DD-PBE0 on HSE06 geometries gives C on Al's site next to N on O's site in alpha-Al2O3 [R-3c] (charge -1, spin 1/2, about C1 symmetry, nucleus: Al with 6 O at 1.75 to 2.12 Å, 3.15 Å from the atom with the most spin) (remark: this charge is never the stable one; the isotropic part lacks core polarization) an isotropic hyperfine parameter a for ²⁷Al of 16.1 MHz and a ²⁷Al dipolar hyperfine coupling b (A∥ = a_iso + 2b) of 1.36 MHz.

HSE06 gives interstitial H next to interstitial N in wurtzite AlN [P63mc] (charge +1, spin 1/2, about C1 symmetry, nucleus: Al with 4 N at 1.84 to 1.93 Å, 2.73 Å from the atom with the most spin) (remark: the isotropic part lacks core polarization) an isotropic hyperfine parameter a for ²⁷Al of 34.4 MHz and a ²⁷Al dipolar hyperfine coupling b (A∥ = a_iso + 2b) of 5.83 MHz.